According to DD-r2SCAN, the F-F pair (F(C)–F(i)) in 4H-SiC in P6_3mc (at the k site of C, total magnetic moment 1 μ_B for q = +1 and 0 μ_B for q = 0) has a mass-weighted displacement ΔQ between the charge states (+1/0) of 0.47 amu^½ Å and a largest displacement of an atom between the charge states (+1/0) of 0.04 Å. At the DFT (r2SCAN) level, a Mn atom occupying an Al lattice site (MnAl) in rhombohedral LaAlO3 in R-3c (net spin moment: 4 μB for charge 0, 5 μB for charge -1) shows a mass-weighted displacement ΔQ between the charge states (0/-1) of 2.75 amu^½ Å and a largest displacement of an atom between the charge states (0/-1) of 0.16 Å. According to DD-r2SCAN, interstitial B in alpha-quartz SiO2 in P3221 (net spin 0 μB at charge +3 and 1 μB at charge +2) (remark: one charge is never the lowest (negative U); an unsure charge correction) has a mass-weighted displacement ΔQ between the charge states (+3/+2) of 5.16 amu^½ Å and a largest displacement of an atom between the charge states (+3/+2) of 0.80 Å. At the hybrid DFT (HSE06) level, a Ni atom occupying a B lattice site (NiB) in zinc-blende BN (net spin moment: 2 μB for charge +1, 3 μB for charge 0) shows a mass-weighted displacement ΔQ between the charge states (+1/0) of 0.51 amu^½ Å and a largest displacement of an atom between the charge states (+1/0) of 0.05 Å. At the hybrid DFT (HSE06) level, a Ru atom occupying a Ti lattice site (RuTi) in rutile TiO2 in P4_2/mnm (net spin moment: 3 μB for charge +1, 2 μB for charge 0, metastable defect configuration for charge +1) (remark: depends on the cell's size) shows a mass-weighted displacement ΔQ between the charge states (+1/0) of 2.21 amu^½ Å and a largest displacement of an atom between the charge states (+1/0) of 0.08 Å. According to HISS, interstitial N next to interstitial O in diamond cubic Si in Fd-3m (net spin 0 μB at charge +1 and 1 μB at charge 0) (remark: one charge is never the lowest (negative U)) has a mass-weighted displacement ΔQ between the charge states (+1/0) of 4.59 amu^½ Å and a largest displacement of an atom between the charge states (+1/0) of 0.77 Å. According to HISS, a Ta atom occupying a Ga lattice site (TaGa) in GaAs (net spin moment: 0 μB for charge +2, 1 μB for charge +1) has a mass-weighted displacement ΔQ between the charge states (+2/+1) of 1.44 amu^½ Å and a largest displacement of an atom between the charge states (+2/+1) of 0.05 Å. According to DD-r2SCAN, the Zr-vacancy pair (ZrGa–VGa) in β-Ga2O3 (4-fold O-coordinated Ga site (mean distance 1.84 Å) and 4-fold O-coordinated Ga site (mean distance 1.84 Å), total magnetic moment 1 μB for q = -1 and 0 μB for q = -2, metastable configuration for q = -1) (remark: it has rearranged away from the named sites; one charge is never the lowest (negative U)) has a mass-weighted displacement ΔQ between the charge states (-1/-2) of 2.71 amu^½ Å and a largest displacement of an atom between the charge states (-1/-2) of 0.15 Å. According to DFT (r2SCAN), the Sn-Ta pair (SnHf–TaHf) in monoclinic HfO2 in P2_1/c (net spin moment: 1 μB for charge -2, 2 μB for charge -3) (remark: the pair isn't bound at some charges; one charge would lose its carrier to a band) has a mass-weighted displacement ΔQ between the charge states (-2/-3) of 1.68 amu^½ Å and a largest displacement of an atom between the charge states (-2/-3) of 0.09 Å. According to hybrid DFT (HSE06), an O monovacancy near the interface of Al2O3-capped, Ga-terminated GaAs(001) (4.7 Å into the amorphous Al2O3 from interface 2, the lower cation-terminated (001) face of GaAs against Al2O3, at a site bonded to 4 Al) (remark: one site in one model; includes a wider rearrangement of the stack; not converged with the cell's size; a lower structure may be missing; this method missed its lab check; includes rebonding) has a mass-weighted displacement ΔQ between the charge states (+2/0) of 19.0 amu^½ Å. According to HISS, a C interstitial defect (C(i)) in monoclinic ZrO2 in P2_1/c (net spin moment: 0 μB for charge +4, 1 μB for charge +3, metastable defect configuration for charge +4) (remark: one charge is never the lowest (negative U)) has a mass-weighted displacement ΔQ between the charge states (+4/+3) of 2.60 amu^½ Å and a largest displacement of an atom between the charge states (+4/+3) of 0.38 Å. At the DFT (r2SCAN) level, the Al-Si pair (AlSi–SiN) in β-Si3N4 in P6_3/m (N site type: 3 × Si at mean 1.73 Å, spin polarization 1 μB at q = +1 and 0 μB at q = 0) (remark: one charge is never the lowest (negative U); the pair isn't bound at some charges) shows a mass-weighted displacement ΔQ between the charge states (+1/0) of 1.94 amu^½ Å and a largest displacement of an atom between the charge states (+1/0) of 0.28 Å. At the DFT (r2SCAN) level, a Sb atom occupying a Zn lattice site (SbZn) in ZnO (net spin moment: 1 μB for charge +2, 0 μB for charge +1) (remark: one charge is never the lowest (negative U)) shows a mass-weighted displacement ΔQ between the charge states (+2/+1) of 4.10 amu^½ Å and a largest displacement of an atom between the charge states (+2/+1) of 0.25 Å. At the DFT (r2SCAN) level, a germanium divacancy (VGe–VGe) in zinc-blende SiGe in F-43m (alloy with ordered site occupancy, spin-only moment 1 μ_B at charge state -1, 0 μ_B at charge state -2) (remark: the same atoms are lower as another defect) shows a mass-weighted displacement ΔQ between the charge states (-1/-2) of 2.41 amu^½ Å and a largest displacement of an atom between the charge states (-1/-2) of 0.23 Å. According to DFT (r2SCAN), a Cl atom occupying a P lattice site (ClP) in GaP (net spin moment: 1 μB for charge +1, 0 μB for charge 0) (remark: one charge is never the lowest (negative U)) has a mass-weighted displacement ΔQ between the charge states (+1/0) of 12.47 amu^½ Å and a largest displacement of an atom between the charge states (+1/0) of 0.93 Å. At the hybrid DFT (HSE06) level, the vacancy-H pair (V(O)–H(i)) in HfZrO4 in Pc (1Hf+2Zr-coordinated O site (mean 2.11 Å), net spin polarization 0 μB in the -1 charge state and 1 μB in the -2 charge state, -1 state taken in its metastable configuration) shows a mass-weighted displacement ΔQ between the charge states (-1/-2) of 3.12 amu^½ Å and a largest displacement of an atom between the charge states (-1/-2) of 0.24 Å.